Calculated properties

Within Boltzmann equation in r²SCAN+rVV10, Mo3Te2Se4 [C2/c] (temperature: 300) is found to have a κ_l,avg (300 K, phonon BTE, r2SCAN) of 21.07 W/(m·K), a lattice thermal conductivity along the least conductive direction at 300 K (BTE, r2SCAN) of 2.01 W/(m·K), a κ_L,max/κ_L,min at 300 K (r2SCAN, BTE) of 15.26, a r2SCAN BTE mode-averaged phonon linewidth normalized by frequency at 300 K of 0.36 % and an off-diagonal share of the lattice thermal conductivity at 300 K from r2SCAN Boltzmann transport of 0.40 %.
SiB4As3 [P-43m] was studied in r²SCAN+rVV10, where its magnetization M equals 0.00 μB/atom.
FeN [F-43m] was studied in r²SCAN, where its ΔE_f equals -0.14 eV atom⁻¹.
Within r²SCAN, AlSb [Pm-3n] is found to have a ΔE_f of -0.08 eV atom⁻¹. Experimentally, AlSb (cubic, F-43m) has a formation enthalpy of -50.2 kJ/mol (298 K).
Within Meep, on r²SCAN, Mo4Al3Ge5 [Pm] is found to have a wire-grid extinction ratio (ER) at λ = 365 nm of 50.2 dB and an optical transmission through the wire-grid polarizer (WGP) at 365 nm of 59 %.
a TiNbRu2(021) slab [Cmmm] was studied in r²SCAN, where its electron work function equals 3.92 eV.
TeSeO4 [Pmc2_1] was studied in G0W0@r²SCAN, before the exciton, where its calculated fundamental gap from G0W0 without electron–hole interaction equals 4.66 eV.
Within r²SCAN, CrB-type ScSi [Cmcm] is found to have an α²F-weighted log-average phonon energy from r2SCAN of 28.3 meV and a r2SCAN product λ⟨ω²⟩ of EPC constant and mean square phonon frequency of 242 meV².
BaSiBr [I-4] was studied in DD-RSH-CAM with spin-orbit coupling, where its calculated VBM–CBM gap equals 2.07 eV.
Be2SeS [R3m] (temperature: 300) was studied in Boltzmann equation in PET-MAD, on a structure that the potential relaxed and DFT didn't, where its MLIP-BTE fraction of phonon thermal conductivity arising from intermode tunneling at 300 K equals 0.24 %, its four-phonon scattering rate normalized to the total rate for heat-carrying phonons at 300 K (BTE with MLP force constants) equals 4.5 %, its phonon mean-free-path at a normalised accumulated thermal conductivity of 0.5 at 300 K (Peierls–Boltzmann equation, ML interatomic potential) equals 158.2 nm, its BTE-calculated a-axis lattice thermal conductivity κ_L at T = 300 K using a machine learning potential (MLP) equals 86.54 W/(m·K), its BTE-calculated LTC along the b axis at 300 K using a machine-learning force field (MLFF) equals 86.54 W/(m·K) and its c-axis lattice thermal conductivity at 300 K from the Boltzmann transport equation with a machine-learned potential equals 57.19 W/(m·K).
Within r²SCAN+rVV10, the (01-13) surface of Cd3Te2S [P3m1] is found to have an E_surf of 0.42 J/m^2.
Within Boltzmann equation in r²SCAN+rVV10, SnSi [F-43m] (temperature: 300) is found to have an isotropically averaged lattice contribution to the thermal conductivity at 300 K (vdW-corrected r2SCAN) of 79.5 W/(m·K), a lattice thermal conductivity along the least conductive direction at 300 K (BTE, r2SCAN) of 79.50 W/(m·K), a κ_L,max/κ_L,min at 300 K (r2SCAN, BTE) of 1.00, a r2SCAN BTE mode-averaged phonon linewidth normalized by frequency at 300 K of 0.14 % and an off-diagonal share of the lattice thermal conductivity at 300 K from r2SCAN Boltzmann transport of 0.35 %.